Crystal; Symmetry; System; Theory; Remark; Result
YAgS2; C2/m; (001) surface, 12.2 Å film; DFT-HSE06; -; calculated bandgap 1.84 eV
Pd₆SrTi; P4/mmm; Va_Sr⁰ center, periodic cell with 32 atoms; r2SCAN+SOC; -; density of states N(E) averaged over approximately E_F ± 0.4 eV 0.668 states/eV per atom
MoAl5; P6322; Hf substituting for Mo, 1 in 8; DFT-PBEsol; -; density of states N(E) averaged over approximately E_F ± 0.4 eV 0.249 states/eV per atom
AlC₃Ta₂Zr₂; P3m1; Al_Ta⁰ center (site 4 of 4), 48 atoms per supercell, pure elements as reference; optB88-vdW; doubtful: it includes the strain energy of another functional's geometry; defect formation enthalpy ΔH_f 2.32 eV